Ag2InBi3 (space group Amm2), +1.5% biaxial strain in the (001) plane, other dimensions held; r²SCAN; mean distance to the nearest neighbour: 3.012 Å; shortest distance from Bi to its first shell of neighbours: 3.037 Å; longest distance from Bi to its first shell of neighbours: 3.647 Å